{"formula": "CaAcOsO6", "sg": "P312", "xc": "DFT (r2SCAN)", "principal EFG component V_zz at the Ca site [×10²¹ V/m²]": 2.17, "asymmetry parameter of the electric field gradient at Ca": 0.00, "magnitude of e²qQ/h at the Ca site [MHz]": 2.14, "Ca NQR frequency ν_NQR (highest line) [MHz]": 0.459, "principal EFG component V_zz at the Ac site [×10²¹ V/m²]": -9.85, "asymmetry parameter of the electric field gradient at Ac": 0.00}
{"formula": "Sr2IrPd3Ga4", "sg": "P-4m2", "xc": "DFT (r2SCAN)", "principal EFG component V_zz at the Sr site [×10²¹ V/m²]": -1.20, "asymmetry parameter of the electric field gradient at Sr": 0.18, "magnitude of e²qQ/h at the Sr site [MHz]": 8.86, "Sr NQR frequency ν_NQR (highest line) [MHz]": 1.47}
{"formula": "Mg6PdSn", "sg": "P4/mmm", "xc": "DFT (r2SCAN)", "principal EFG component V_zz at the Sn site [×10²¹ V/m²]": 9.50, "asymmetry parameter of the electric field gradient at Sn": 0.00}
{"formula": "NaSn2SbBr8", "sg": "P2/m", "xc": "r2SCAN+rVV10", "principal EFG component V_zz at the Sb site [×10²¹ V/m²]": 2.76, "asymmetry parameter of the electric field gradient at Sb": 0.59, "magnitude of e²qQ/h at the Sb site [MHz]": 36.3, "Sb NQR frequency ν_NQR (highest line) [MHz]": 10.3}
{"formula": "TlCrSnBr6", "sg": "P312", "xc": "r2SCAN+U+rVV10", "principal EFG component V_zz at the Sn site [×10²¹ V/m²]": 2.82, "asymmetry parameter of the electric field gradient at Sn": 0.03, "principal EFG component V_zz at the Br site [×10²¹ V/m²]": -21.9, "asymmetry parameter of the electric field gradient at Br": 0.95, "magnitude of e²qQ/h at the Br site [MHz]": 164, "Br NQR frequency ν_NQR (highest line) [MHz]": 93.4}
{"formula": "CuRe2(NH3)4O8", "sg": "P-1", "xc": "r2SCAN+U+rVV10", "principal EFG component V_zz at the Cu site [×10²¹ V/m²]": -9.05, "asymmetry parameter of the electric field gradient at Cu": 0.04, "magnitude of e²qQ/h at the Cu site [MHz]": 48.2, "Cu NQR frequency ν_NQR (highest line) [MHz]": 24.1, "principal EFG component V_zz at the Re site [×10²¹ V/m²]": 8.77, "asymmetry parameter of the electric field gradient at Re": 0.33}
{"formula": "Zr4CuZn", "sg": "P4/mcc", "xc": "DFT (r2SCAN)", "principal EFG component V_zz at the Zr site [×10²¹ V/m²]": -8.09, "asymmetry parameter of the electric field gradient at Zr": 0.86, "magnitude of e²qQ/h at the Zr site [MHz]": 34.4, "Zr NQR frequency ν_NQR (highest line) [MHz]": 9.32, "principal EFG component V_zz at the Cu site [×10²¹ V/m²]": 1.57, "asymmetry parameter of the electric field gradient at Cu": 0.00}
{"formula": "Ba3Mn2PtO9", "sg": "R-3m", "xc": "r2SCAN+U", "principal EFG component V_zz at the Mn site [×10²¹ V/m²]": 0.62, "asymmetry parameter of the electric field gradient at Mn": 0.00, "magnitude of e²qQ/h at the Mn site [MHz]": 4.96, "Mn NQR frequency ν_NQR (highest line) [MHz]": 1.49}